Calculated properties

r2SCAN+D3(BJ) run on tetragonal Zn4W2Ti5Zr in I4/mmm finished: density of states within about 0.4 eV of the Fermi energy = 0.818 states/eV per atom
HSE06 run on hexagonal PdZn4Sr in P-6m2 finished: density of states within about 0.4 eV of the Fermi energy = 0.413 states/eV per atom, highest zone-center phonon frequency of the computed cell = 191.0 1/cm, formation energy referenced to the P6/mmm phases of SrZn5 and SrPd5 = -148.4 meV/atom
LDA (VWN) run on monoclinic Sc2SbS in C2/m finished: density of states within about 0.4 eV of the Fermi energy = 0.484 states/eV per atom
BEEF-vdW run on paramontroseite VO2 in Pnma, sheared by +5.4% between the [001] and [100] axes finished: density of states within about 0.4 eV of the Fermi energy = 0.534 states/eV per atom, spin polarization near the Fermi level = 96.87 %, maximum local spin moment = 1.077 μ_B, ΔE vs. the undeformed cell = 4.524 meV/atom, shearing stress (τ) = 2.399 GPa